Within r²SCAN+rVV10, the ligand transfer O* + Hacac → O-H* + acac*, which hands acac to a top Al atom (originally bonded to 3 O) on clean (0001)-oriented α-Al<sub>2</sub>O<sub>3</sub> slab (periodic surface cell, 1.37 nm² in area) (remark: not checked against measurements; no saddle was found; the barrier from the intact adsorbed state is unknown) is found to have an activation barrier (from the start of the path) of 0.00 eV.
one Al atom replacing N in the TiN(111)/o-Hf<sub>0.5</sub>Zr<sub>0.5</sub>O<sub>2</sub>/TiN(111) structure with 5.6 added O per nm² (interface 1, first electrode layer from the oxide, 6 titanium neighbours, N = 6.3×10¹³ cm⁻²) was studied in PBEsol (remark: one site in one model; the defect moves or rebonds away from this site; the oxide holds a little charge at the Fermi level; only its sign was checked against measurements), where its shift of the electron barrier (positive if the effective work function rises) equals 0.01 eV.
Within HSE06-D3(BJ)//r²SCAN+rVV10, the etch step CH3F(g) → CH3 (on 1 Ge) + F (on 1 Ge) (CH3F breaking its C-F bond) on bare Ge(100), with buckled dimers (p(2×2)) (1.28 nm² cell) (remark: not checked against measurements) is found to have an activation barrier (from the adsorbed state) of 0.68 eV, a transition-state energy (relative to the separated reactants) of 0.33 eV, a reverse barrier of 2.47 eV and an overall barrier (largest rise from any state to a later one) of 0.68 eV.
tetragonal (P42/nmc) Hf0.5Zr0.5O2 with La on 6.25% of the cation sites and F on 3.12% of the anion sites (stress-free, one quasi-random Hf15Zr15La2O62F2 cell) was studied in r²SCAN+rVV10 (remark: not checked against measurements), where its mean optical permittivity equals 4.84.
The point defect Mn<sub>Si</sub> in β-trisilicon tetranitride in P6<sub>3</sub>/m (charge 0, spin 3/2, about Cs symmetry, nucleus: Si with 4 N at 1.69 to 1.74 Å, 2.97 Å from the atom with the most spin, mean of 2 alike) was studied in HSE06, where its net spin on the atom (in its Voronoi cell) equals 0.017 electrons, its net s spin on the atom (in its PAW sphere) equals 0.002 electrons, its net p spin on the atom (in its PAW sphere) equals 0.006 electrons and its net d spin on the atom (in its PAW sphere) equals 0.005 electrons.
Within rev-vdW-DF2, the reaction Ta(CH3O)3(NH)* → Ta(CH3OH)(CH3O)2N* on N-terminated ε-TaN(10-11) (remark: this method puts whole depositions too far uphill) is found to have a reaction energy (each species adsorbed separately) of 0.81 eV.
The point defect Ca<sub>Ga</sub> in zincblende gallium monoarsenide (defect charge of -1) was studied in PBEsol (remark: from a small supercell, whose images affect the defect strongly), where its on-site force constant of Ca (in any direction) equals 7.5 eV/Å².
gaseous HfMeCl (name: chloro(methyl)hafnium) was studied in ωB97M-V//ωB97X-D3(BJ) (remark: not checked against measurements; spin-contaminated), where its anion vertical detachment energy equals 0.94 eV.
Within r2SCAN, an In atom (bonded to 5 O; 2.51 Å from the defect) at an O vacancy holding one H (charge +1; as H on metal; the missing O was bonded to 3 In and 1 Zn; nearest metals In at 2.0 Å, In at 2.3 Å, In at 2.5 Å, Zn at 2.6 Å and Zn at 2.6 Å) in a-InZnO (In:Zn = 1:1) (remark: such values missed their lab check, which had only other elements; a learned potential made the glass) is found to have a quadrupole coupling C_Q of ¹¹⁵In of 198 MHz and a field-gradient asymmetry η of 0.74.
Within r2SCAN, an In atom (bonded to 6 O; 3.88 Å from the defect) at interstitial H (charge -1; as H on metal; nearest metals In at 1.8 Å, In at 2.2 Å, In at 2.5 Å, In at 3.0 Å and In at 3.1 Å) in a-InGaO (In:Ga = 3:1) (remark: not checked against measurements; a learned potential made the glass; usually not the lowest form at this charge; without the cell's charged background, about 0.2 eV higher per unit of positive charge; with the core hole its sign may differ) is found to have an initial-state In 1s binding-energy shift (relative to its element's mean in the defect-free film) of -0.33 eV and an initial-state In 1s binding-energy shift (relative to the same atom without the defect) of -0.02 eV.
Within RPBE//r²SCAN+rVV10, an inhibitor layer of dichlorodimethylsilane (bound by SiMe2Cl2 → SiC2H6* + 2 Cl*) on bare W(110) (1.48 nm² cell) (remark: r2SCAN+rVV10 missed its lab check on layers' densities and losses; its electronic state is in doubt) is found to have a saturation coverage (until sites run out or further molecules gain over 0.7 eV less than the first) of 1.3 molecules per nm².
the gas-phase reaction PH2(OEt) → PH + EtOH was studied in r²SCAN-D4//PBE0-D3(BJ) (remark: not checked against measurements), where its reaction enthalpy at 298 K equals 214.0 kJ/mol.
a rhodium adatom on the (210) face of fcc rhodium (supercell enlarged to 180 sites, unreconstructed) was studied in PBEsol (remark: the same calculation in r2SCAN missed its lab check; this ideal face wouldn't be stable in equilibrium), where its migration barrier (along [001]) equals 1.46 eV and its migration barrier (across [001]) equals 1.46 eV.
A Si atom (bonded to 4 Cl) of intact adsorbed SiCl4 on adsorbate-free Ru (0001) facet (adsorbed at an areal density of 0.99/nm²) was studied in PBEsol ΔSCF on r²SCAN+rVV10 geometries (remark: its lab check passed, but had no case like this; at best metastable, as a reacted form is lower), where its core-level Si 2p3/2 binding energy (from the Fermi level, calibrated to one measured line) equals 103.01 eV.
Within rev-vdW-DF2, Ti(CH<sub>3</sub>)Br<sub>3</sub>/γ-TiAl(110) (Al-terminated) is found to have a shortest bond from adsorbate Ti to surface Ti of 2.75 Å, a shortest bond from adsorbate Ti to surface Al of 2.76 Å, a shortest bond from adsorbate Br to surface Al of 2.50 Å, a shortest bond from adsorbate C to surface Al of 2.15 Å, a longest Ti-Br bond length within the adsorbate of 2.65 Å and a Ti-C bond length within the adsorbate of 2.34 Å.
Within transition-state theory on HSE06-D3(BJ)//r²SCAN+rVV10, the reaction O-H* + Ru(EtCp)(dmpd) → O-Ru(EtCp)* + Hdmpd (Ru(EtCp)(dmpd) = (2,4-dimethylpentadienyl)(ethylcyclopentadienyl)ruthenium) on amorphous Ta<sub>2</sub>O<sub>5</sub> with 4.7×10¹⁴ OH/cm² (supercell area 1.27 nm², p<sub>gas</sub> = 10 Pa) (remark: r2SCAN+rVV10 missed its lab check on sticking probabilities; a lower path may exist; one patch of a glass that a learned potential made; the product can fall back, so it assumes a further step that takes 1 s; the saddle may be that of another motion; the slab has a lower form; with estimated vibrations) is found to have a log10 of the net rate per site in s⁻¹, ignoring competing reactions (150 °C) of -7.1, a log10 of the net rate per site in s⁻¹, ignoring competing reactions (250 °C) of -3.1, a log10 of the net rate per site in s⁻¹, ignoring competing reactions (350 °C) of -1.4 and a log10 of the net rate per site in s⁻¹, ignoring competing reactions (450 °C) of -0.5.
Within transition-state theory on rev-vdW-DF2//r²SCAN+rVV10 (no better than guessing on published processes), the initial uptake of SiH2I2 with no inhibitor on Si(100)-(2×1), with one H on each dimer atom versus amorphous Si3N4 with 4.3 NH2 and 4.3 NH per nm² (precursor pressure of 10 Pa) (remark: this method missed its lab check on sticking probabilities; first steps on ideal surfaces, not a film's selectivity; one patch of a glass that a learned potential made; the limits are for a further step that takes 1 s or no time; the slab has a lower form; this approach missed its lab check on selectivity; uptake on H-terminated Si is rough) is found to have a lower limit of log10 of the uptake rate on H-terminated Si over that on Si3N4 (250 °C) of -13.1, a lower limit of log10 of the uptake rate on H-terminated Si over that on Si3N4 (400 °C) of -9.7, a lower limit of log10 of the uptake rate on H-terminated Si over that on Si3N4 (550 °C) of -7.6, a upper limit of log10 of the uptake rate on H-terminated Si over that on Si3N4 (250 °C) of -11.4, a upper limit of log10 of the uptake rate on H-terminated Si over that on Si3N4 (400 °C) of -8.3 and a upper limit of log10 of the uptake rate on H-terminated Si over that on Si3N4 (550 °C) of -6.4.
Within scalar-relativistic LDA, an isolated pair of neutral Li and Ba atoms (lowest electronic state found, relative to the separate atoms) (remark: not checked against measurements) is found to have an interaction energy (0.8 Å apart) of 96.89 eV, an interaction energy (0.9 Å apart) of 65.62 eV, an interaction energy (1 Å apart) of 45.84 eV, an interaction energy (1.1 Å apart) of 32.46 eV, an interaction energy (1.2 Å apart) of 23.01 eV and an interaction energy (1.3 Å apart) of 16.25 eV.
SiFN(CH<sub>3</sub>)<sub>2</sub>* → N(CH<sub>3</sub>)<sub>2</sub>* + SiF* over the Si-terminated (011) facet of RhSi (MnP-type structure, b < a < c) was studied in rev-vdW-DF2, where its N-Si distance in the transition state (breaking bond) equals 2.63 Å, its magnitude of the transition state's imaginary frequency (rigid slab) equals 137 cm-1, its net Bader charge on the adsorbate in the transition state equals -0.10 e and its zero-point correction to the forward barrier equals -0.05 eV.
Within r²SCAN+rVV10, H on Se's site in α-GeSe in Pnma is found to have a distance from the H atom to its nearest neighbour, Ge (charge +1) of 1.77 Å, a displacement of the H atom from the lattice site (charge +1) of 1.00 Å, a distance from the H atom to its nearest neighbour, Ge (charge -1) of 1.67 Å and a displacement of the H atom from the lattice site (charge -1) of 1.29 Å.
Within RPBE ΔSCF on r²SCAN+rVV10 geometries, a Co atom (bonded to 3 C and N, and to 2 Al and Ru of the surface) of intact adsorbed Co(CO)3(NO) on pristine RuAl(110) (adsorbed at an areal density of 1.00/nm²) (remark: not checked against measurements; at best metastable, as a reacted form is lower; less sure for a transition metal in a compound) is found to have a core-level Co 2p3/2 binding-energy shift (relative to Co bonded to N and 3 C in gaseous Co(CO)3(NO), after adding the adsorbate-free surface's work function) of -3.97 eV.
Within optB86b-vdW, an antiparallel bilayer of ZrSe2 in AbC CbA stacking (sites lettered from the bottom, anions in capitals) (remark: not checked against measurements; sensitive to the choice of valence shells) is found to have an energy relative to AbC AcB stacking of 69.27 meV per unit cell and an interlayer spacing between the facing atomic planes of 3.566 Å.
Within HISS, near-interfacial V_O in an amorphous Al<sub>2</sub>O<sub>3</sub>/InGa<sub>3</sub>Zn<sub>2</sub>O<sub>8</sub> bilayer, both layers amorphous (at a depth of 3.9 Å in amorphous InGa<sub>3</sub>Zn<sub>2</sub>O<sub>8</sub> from interface 2, with 2 Ga and 1 Zn nearest neighbors) (remark: one site in one model; one charge is only metastable; the glass itself may hold the carrier; a lower structure may be missing; the same calculation in HSE06 missed its lab check) is found to have a transition level above valence band of amorphous InGa3Zn2O8 (+2/+1) of 4.00 eV.
The point defect C<sub>Si</sub> in zincblende carborundum (3C polytype, charge 0, Td symmetry, local vibrational mode: the 2nd highest of 2, 3-fold degenerate, in a phonon gap) was studied in r2SCAN (remark: its lab check passed, but had no case like this), where its harmonic wavenumber equals 685 cm-1 and its harmonic wavenumber (¹³C in place of ¹²C at the defect's C) equals 681 cm-1.